Calculated properties

vdW-DF-cx gives ZnGa2Se3Te (C2) a hole conductivity effective mass (directional harmonic mean) of 0.272 m_e.

DFT (r2SCAN) predicts that a neutral Pd-on-Au antisite in Mg4Pd3Au (R-3m) (32-atom cell) has a mean density of states in a window of roughly ±0.4 eV centred on EF of 0.338 states/eV per atom.

DFT (r2SCAN) gives Zr substituting for Nb in V3TaNb2C6 (P-1) (1 in 4) a mean density of states in a window of roughly ±0.4 eV centred on EF of 0.423 states/eV per atom.

HSEsol predicts that a neutral vacancy on the rhodium sublattice (V_Rh) (9-fold site) in Ce4Rh12Si (Im-3m) (calculated in a cell of 34 atoms) has a mean density of states in a window of roughly ±0.4 eV centred on EF of 0.610 states/eV per atom.

DFT (PBEsol) predicts that a titanium substitutional on lanthanum (Ti_La) (site 1 of 2) in La2W2O9 (P-1) (on 1 of 4 sublattice sites) has a net spin magnetic moment per cell of 1 μB and a maximum atom-resolved spin moment of 0.464 μB.

DFT (r2SCAN) predicts that a two-dimensional crystal of HfSSe has a hole conductivity effective mass (directional harmonic mean) of 0.229 m_e.

hybrid DFT (HSE06) gives a neutral Se-on-In antisite (site 7 of 8) in a sheet of In8Te2Se3S3 (32-atom cell) (remark: doubtful: the cell, or its vacuum, may be too small for this result) an ionization energy of 5.7 eV.

DFT (PBEsol) predicts that a barium substitutional on strontium (Ba_Sr) in SrSnO3 (strontium stannate) (Imma) (12.5% Ba-doped) has a photon energy at which the absorption coefficient reaches 10 μm⁻¹ of 3.243 eV, a R(589 nm) of 15.79 %, a RI at 589 nm of 2.318, a k (589 nm) of 0.034, a RI at 193 nm of 2.476 and a k (193 nm) of 0.772.